Calculated properties

Compound & Space group & Theory & Formation energy [eV per atom] \\
\hline
In2Te2S3 & C2/m & r2SCAN+rVV10 & -0.38 \\